Within DFT (PBEsol), YCu4Al2 [I4/mmm] is found to have a density of electronic states g(E) within roughly 0.2 eV on either side of the Fermi level of 0.382 states/eV per atom, a Hill-averaged shear modulus GH of 57.39 GPa, an E_Hill of 148.6 GPa, a C11 of 221.4 GPa, a C12 of 91.73 GPa and a C13 of 55.17 GPa.
Within GAM, the (010) surface plane of Sc2CoSiGe [C2/m] (7.8 Å film) is found to have a density of electronic states g(E) within roughly 0.2 eV on either side of the Fermi level of 1.006 states/eV per atom.
Within DFT (PBEsol), the (100) surface plane of Mn2CrGeN [I4/mcm] (7.8 Å film) (remark: doubtful) is found to have a density of electronic states g(E) within roughly 0.2 eV on either side of the Fermi level of 0.600 states/eV per atom, a spin polarization near the Fermi level of -5.96 % and a largest on-site spin moment of 2.598 μ_B.
The (110) surface of Sc3ZnAl2 [P4/mmm] (7.0 Å film) was studied in vdW-DF3-opt2 (remark: doubtful), where its density of electronic states g(E) within roughly 0.2 eV on either side of the Fermi level equals 0.967 states/eV per atom.